First-principles data

When gaseous Ir(O2CH)3⁻ (doublet, anion of: tris(formato)iridium) is calculated with ωB97X-D3(BJ), the shortest distance from the central iridium atom to a ligand oxygen atom is 2.040 Å, the longest centre–ligand distance r_max(Ir–O) is 2.846 Å, the smallest ∠(O–Ir–O) is 51 degrees and the maximum O-Ir-O angle is 168 degrees.
When gaseous Ir(hfac)(CO)⁻ (doublet, anion of: carbonyl(hexafluoroacetylacetonato)iridium) is calculated with ωB97X-D3(BJ), the shortest distance from the central iridium atom to a ligand oxygen atom is 2.127 Å, the longest centre–ligand distance r_max(Ir–O) is 2.411 Å, the central atom–ligand distance d(Ir–C) is 1.784 Å, the minimum bond angle θ(C–Ir–O) is 107 degrees, the largest C–Ir–O bond angle is 172 degrees and the θ_O-Ir-O is 81 degrees.